DFT results

With RPBE ΔSCF on r²SCAN+rVV10 geometries, we obtain for a surface Rh atom (bonded to H and 9 Rh, and to Si of the adsorbate; 0.1 Å above the adsorbate-free surface's top heavy atom; one of 3 alike) beside reacted SiH3(NEt2) (split into C4H10NSi (on Rh) and 3 × H (on Rh)) on clean (111) surface of rhodium (coverage 1.01 per nm²) (remark: its lab check passed, but had no case like this; other products may be lower) a Rh 3d5/2 binding energy (referenced to the Fermi level, calibrated to one measured line) of 307.01 eV and a Rh 3d5/2 CLS relative to the substrate component of -0.21 eV.